DFT results

At the r²SCAN level, BaLu2O4 (Fd-3m) shows a CBM effective mass of 0.41 m_e.
According to HSE06, orthorhombic Al$_2$SSe$_2$ (Imm2) has a CBM effective mass of 0.37 m_e.
According to TASK, trigonal ZnCd$_5$Se$_3$Te$_3$ (P3m1) has a CBM effective mass of 0.15 m_e.
According to BLYP, monoclinic TiZr$_2$Mg$_3$N$_6$ (C2/m) (remark: doubtful) has a CBM effective mass of 0.44 m_e.
At the AM05 level, Au2ZnSnS3Se (P1) shows a CBM effective mass of 0.34 m_e.
According to vdW-DF-cx, monoclinic Pb$_2$SrO$_2$Cl$_2$ (C2/m) has a CBM effective mass of 0.58 m_e.
At the r²SCAN level, orthorhombic SnMgS$_3$ (Pnma) shows a CBM effective mass of 0.26 m_e.
According to r²SCAN, orthorhombic Al$_3$P$_2$As (Imm2) (remark: doubtful) has a CBM effective mass of 0.32 m_e.
According to HSE06, SrPb4Se5 (Immm) (remark: doubtful) has a CBM effective mass of 0.34 m_e.
According to PBEsol, monoclinic In$_3$Al$_3$P$_5$Bi (Cm) has a CBM effective mass of 0.12 m_e.
At the TASK level, tetragonal ordered Rb$_{0.5}$Na$_{0.5}$LiS (P4mm) shows a CBM effective mass of 0.48 m_e.
According to r2SCAN+SOC, monoclinic Au$_2$SiSe$_3$ (Cc) has a CBM effective mass of 0.56 m_e.
At the TASK level, BaCuSi2P3 (P21/m) shows a CBM effective mass of 0.36 m_e.
According to vdW-DF3-opt2, tetragonal ordered Mg$_{0.8}$Zn$_{0.2}$O (I4/m) has a CBM effective mass of 0.34 m_e.
According to r²SCAN, tetragonal MoZnO$_4$ (I4$_1$/a) has a CBM effective mass of 1.07 m_e.
At the LDA level, rhombohedral InCsS$_2$ (R$\bar{3}$m) shows a CBM effective mass of 0.20 m_e.
According to rev-vdW-DF2, K4Se3S (P3m1) has a CBM effective mass of 0.48 m_e.
According to HSE06, Ag8SF6 (R-3) has a CBM effective mass of 0.39 m_e.
According to LDA, tetragonal Ag$_2$SrTe$_2$ (I4/mmm) has a CBM effective mass of 0.08 m_e.
At the vdW-DF2 level, Na2HgSnCl6 (R3) shows a CBM effective mass of 1.25 m_e.
At the PBEsol level, monoclinic Ba$_6$SeTe$_3$S$_2$ (C2) (remark: doubtful) shows a CBM effective mass of 0.41 m_e.
According to PBEsol, orthorhombic Hg$_3$K$_3$Rb$_3$Te$_2$Se (Imm2) (remark: doubtful) has a CBM effective mass of 0.44 m_e.
At the r2SCAN-L level, trigonal ordered Ba$_{0.5}$Ca$_{0.5}$LiP (P$\bar{3}$m1) shows a CBM effective mass of 0.52 m_e.
At the r²SCAN level, tetragonal ordered Cs$_{0.5}$K$_{0.5}$GaS$_2$ (I422) shows a CBM effective mass of 0.46 m_e.
At the PBEsol level, K2Sr2AsP (P-4m2) shows a CBM effective mass of 0.21 m_e.
At the MS1 level, tetragonal Ba$_4$SbTe$_2$Br (I4/mmm) (remark: doubtful) shows a CBM effective mass of 0.40 m_e.
According to PBEsol, Na2SrBr4 (C2/m) has a CBM effective mass of 0.33 m_e.
At the PBEsol level, trigonal Nb$_2$YKCs$_2$O$_8$ (P3m1) shows a CBM effective mass of 0.93 m_e.
According to r²SCAN, monoclinic Cd$_2$Sb$_2$O$_7$ (C2/m) has a CBM effective mass of 0.28 m_e.
At the PBEsol level, SnGeSi4 (Imm2) (remark: doubtful: the gap is so narrow that the bands may be inverted) shows a CBM effective mass of 0.28 m_e.
At the v2-sregTM level, tetragonal In$_2$Sc$_2$Y$_3$N$_7$ (I4/mmm) shows a CBM effective mass of 0.23 m_e.
According to r²SCAN, KInO2 (Pna21) has a CBM effective mass of 0.37 m_e.